r2SCAN+rVV10 predicts that Ba2CuO2F (R-3m) (remark: doubtful) has a hole eff. mass (directional harmonic avg.) of 5.271 m₀.
AM05 predicts that Ti4Si3Ge (Cm) has a density of states N(E) averaged over approximately E_F ± 0.4 eV of 0.485 states/eV per atom.